Computed values

compound; symmetry; case; functional; remark; result
Bi₂Na₃SbTe₆; C2/m; -; AM05; doubtful; harmonic average of the effective mass of holes over crystal directions 0.856 mₑ
NaIH6; R-3m; -; r2SCAN; -; static relative permittivity 12.6
KBa2BiO; P4/mmm; -; r2SCAN; without LO-TO splitting; maximum zone-center phonon frequency (no LO-TO splitting) 273 cm-1
Cr₂Ta₃; I4/mmm; -; HSE06; without LO-TO splitting; maximum zone-center phonon frequency (no LO-TO splitting) 290 cm-1
chalcopyrite CdSiAs₂; -; -; r2SCAN; -; B_0 69 GPa
MnCN₂; P6̄m2; -; r2SCAN; -; B_0 104 GPa
Ga₄Sc₃HfSb₄; I4mm; in the HfTi₃Ga₄Sb₄ lattice; HISS; -; near-Fermi-level density of states (DOS, window half-width ≈ 0.4 eV) 0.380 states/eV per atom
Sn2Ge3SeTe4; R3m; -2.4% biaxial strain in the (11-20) plane, other dimensions held; revPBE0+SOC; -; computed minimum direct band gap 0.770 eV
CuNi₃Fe₂; P4/mmm; -; PBEsol; -; B_0 202 GPa
SrBaB₂S₅; P1; -; r2SCAN; -; computed band gap E_g 2.88 eV
PSeCl; P3m1; -; LDA; -; mean atomic volume 20.7 Å³/atom
LiPS; P21/m; -; rVV10; without LO-TO splitting; maximum zone-center phonon frequency (no LO-TO splitting) 479 cm-1